Simulation summary

monoclinic YSc5N6 (C2/m) / PET-MAD-S 1.6 (machine-learned potential) / polycrystalline shear modulus in the Voigt-Reuss-Hill approximation 154.8 GPa / E_Hill 362.1 GPa / Poisson's ratio (Hill) 0.169 / longitudinal sound velocity v_l (polycrystalline) 9.152 km s⁻¹ / isotropic aggregate V_S 5.775 km s⁻¹ / θ_D^el 829.8 K